Computed values

molybdenum disulfide (MoS2), primary S recoil, 2H polytype, bonded to 3 Mo, 150-atom cell at 0 K, r2SCAN+rVV10 lattice, recoil about 3° off [0001] and 47° from a bonded neighbour, impact parameter 0.2 Å to the S atom 3.1 Å ahead, single trajectory at 32.6 eV recoil energy by HSE06 on r²SCAN geometries (remark: not checked against measurements) → stored energy of the relaxed damage 6.73 eV
tungsten diselenide (WSe2), primary Se recoil, 2H polytype (3 W neighbours), 150-atom box at 0 K on the r2SCAN+rVV10 lattice, knock-on aimed ~3° off one bond and away from its partner, 98° from head-on at a bonded neighbour, 133° from the c axis, clearing the Se atom 3.0 Å ahead by 2.3 Å, single 10.9 eV knock-on run by HSE06 on r²SCAN geometries (remark: not checked against measurements) → stored energy of the relaxed damage 6.88 eV